Calculated properties

interstitially incorporated C close to where the SiO2 film meets the 4H-SiC(11-20) substrate, in 4H-SiC at 0.7 Å from interface 2, charge-dependent bonding: 1 C + 3 Si (+2), 1 C + 3 Si (-2); r2SCAN meta-GGA (remark: one site in one model; includes a wider rearrangement of the stack; the defect moves or rebonds away from this site; not converged with the cell's size; the same calculation in HSE06 missed its lab check); transition level above valence band of 4H-SiC (0/-2) 1.97 eV
oxygen vacancy with H added, close to the interface between Al2O3 and 4H-SiC(0001), 0.8 Å into a-Al2O3 from interface 1 (a-Al2O3 on Si-face (0001) 4H-SiC); TASK (remark: one site in one model; one charge is only metastable; the passivant doesn't stay bonded at the defect; the same calculation in HSE06 missed its lab check); transition level above valence band of 4H-SiC (+2/+1) -1.23 eV